Computed values

| formula | symmetry | method | result |
|---|---|---|---|
| Cs$_2$BaSrBr$_6$ | P2$_1$/c, #14 | r2SCAN+rVV10 | electron density of states mass 0.37 m_e; effective density of conduction states at 300 K 5.6e+18 per cm³; distance to the next conduction band 0.46 eV; hole mass 13 m_e; hole density of states mass 13 m_e; effective density of valence states at 300 K 1.2e+21 per cm³ |
| Cr$_2$CoB$_2$ | P4/mbm, #127 | r2SCAN | interband ε2 (0.5 eV) 58; interband ε2 (0.75 eV) 40; interband ε2 (1 eV) 31; interband ε2 (1.25 eV) 28; interband ε2 (1.5 eV) 32; interband ε2 (2 eV) 24 |
| LiLuPdSi | F$\bar{4}$3m, #216 | r2SCAN | electron density of states mass 1.8 m_e; effective density of conduction states at 300 K 6.1e+19 per cm³; distance to the next conduction band 1.69 eV; hole mass 0.25 m_e; hole density of states mass 1.4 m_e; effective density of valence states at 300 K 4e+19 per cm³ |
| CaCe$_2$Se$_2$F$_4$ | I4/mmm, #139 | r2SCAN | hole mass (in the ab plane) 2.8 m_e |
| HfRhGa5 | P4/mmm | r2SCAN | formation energy -0.5 eV per atom |
| Rb$_2$LiYSb$_2$ | Ibam, #72 | r2SCAN+rVV10 | nearest neighbours (Y–Sb) 3.01 Å; nearest neighbours (Li–Sb) 3.03 Å; nearest neighbours (Rb–Sb) 3.68 Å |
| TaNbMnRu | P4mm, #99 | r2SCAN | absorption of a small sphere in water (400 to 700 nm) 7.6 μm²/μm³; absorption of a small sphere in water (700 to 1350 nm) 4.4 μm²/μm³ |
| perovskite SrUO$_3$ | - | r2SCAN+U shifted to the HSE06 gap | refractive index at 589 nm (along a) 2.07; refractive index at 589 nm (along b) 2.05; refractive index at 589 nm (along c) 2.08 |
| Sr$_4$RhI$_3$ | P2/c, #13 | r2SCAN+rVV10 | states at the Fermi level 0.36 per eV per atom |
| HfZr3In2C2 | P3m1 | r2SCAN | electrons per atom (filled shells, Hf 5d) 2.9; electrons per atom (filled shells, Zr 4d) 2.9; band centre from the Fermi level (filled shells, Zr 4d) -2.37 eV; electrons per atom (filled shells, In 5s) 1.2; band centre from the Fermi level (filled shells, In 5s) -5.20 eV; electrons per atom (filled shells, In 5p) 2.2 |
| Y$_2$VB$_6$ | P6/mmm, #191 | r2SCAN | formation energy -0.6 eV per atom |
| Au$_5$Zn | Cmmm, #65 | r2SCAN | elastic constant (C11) 161 GPa; elastic constant (C12) 145 GPa; elastic constant (C13) 140 GPa; elastic constant (C22) 164 GPa; elastic constant (C23) 131 GPa; elastic constant (C33) 168 GPa |